First-principles data

Calculations on Na2ScO6Cl (R-3) with GGA-PBEsol yield a mean atomic volume of 10.0 Å3/atom.
With DD-PBE0, we obtain for β-tellurium trioxide (+1.6% uniaxial strain along [0001], other dimensions held) a calculated Eg (direct) of 2.965 eV.
With N12, we obtain for orthorhombic ScAg₂F₅ (Immm, no. 71) (at 3 GPa) a ⟨ε∞⟩ of 2.902 and a static refractive index n(0) averaged over directions of 1.704.
Calculations on tetragonal V₂Hf₂N₃ (I4/mmm, no. 139) with r²SCAN+rVV10 yield a density of states within about 0.2 eV of the Fermi energy of 0.508 states/eV per atom.